Computed values

crystal & space group & theory & formation energy [eV per atom] & experiment \\
\hline
BiSnSe2 & R-3m & r²SCAN+rVV10 & -0.28 & - \\
FeZn2F6 & C2/m, no. 12 & r²SCAN+U & -2.55 & - \\
Ti6Si2C & P-62m, no. 189 & r2SCAN & -0.69 & - \\
TiSBr & Pmmn, no. 59 & r²SCAN+rVV10 & -1.55 & - \\
NbCuO3F & P-1, no. 2 & r²SCAN+U & -2.38 & - \\
GaCd2KTe4 & I-42m, no. 121 & HSE06+D3 & -0.55 & - \\
In5LiS8 & F-43m, no. 216 & HSE06 & -0.80 & - \\
Ta2Sn2O9 & C2/c, no. 15 & r2SCAN & -2.52 & - \\
Mn4CaO5 & R-3m, no. 166 & r²SCAN+U & -2.22 & - \\
MnTa3 & P4/mmm, no. 123 & r2SCAN & -0.02 & - \\
KPo4Te3 & Pm-3m, no. 221 & PBEsol & -0.18 & - \\
zinc-blende GaP & F-43m, no. 216 & r2SCAN & -0.53 & formation enthalpy = -24.4 kcal/mol (sphalerite, 298 K, dissociation pressure) \\